Calculations on Ga5PAsSb3 [R3m] with PBE0 yield an atomic volume of 25.9 Å³/atom. Calculations on Na2K2SSe [P4mm] with r²SCAN yield an atomic volume of 27.3 Å³/atom. With HSE06+D3(BJ), we obtain for SnHfS2Te2 [P3m1] (uniaxially strained by +1% along [11-20]) an atomic volume of 25.6 Å³/atom. With GGA-PBEsol, we obtain for WC-type hafnium monosulfide an atomic volume of 16.6 Å³/atom. Calculations on HgCaF4 [P4/mmm] (superlattice with a 1 + 1 repeat) with r²SCAN yield an atomic volume of 14.0 Å³/atom. With r²SCAN+rVV10, we obtain for PtIrScAg [F-43m] an atomic volume of 16.2 Å³/atom. With Stillinger-Weber (force field), we obtain for Zn2SSe [P3m1] (2 GPa) an atomic volume of 20.9 Å³/atom. With HSE, we obtain for Ga2In3PAs4 [Imm2] an atomic volume of 25.6 Å³/atom. Calculations on BaH4O2BrCl [Cm] with HSE yield an atomic volume of 23.2 Å³/atom. Calculations on FrCdI3 [Pm-3m] with LDA+SOC yield an atomic volume of 39.2 Å³/atom. With r²SCAN, we obtain for CdHg5S2Se4 [P1] (-0.5% biaxial strain in the (001) plane) an atomic volume of 28.1 Å³/atom. With HSE, we obtain for Sn2In7 [P-31m] an atomic volume of 26.8 Å³/atom. With GGA-PBEsol, we obtain for Sn2AuCa3 [P4/mmm] an atomic volume of 25.6 Å³/atom. Calculations on Bi2GaAu3 [I4/mmm] with OFR2 yield an atomic volume of 23.1 Å³/atom. With vdW-DF-cx, we obtain for Hf6PtAl2 [P-62m] an atomic volume of 19.7 Å³/atom. With PET-OMat-S (machine-learned potential), we obtain for PdRhIn2 [P4/mmm] an atomic volume of 17.5 Å³/atom.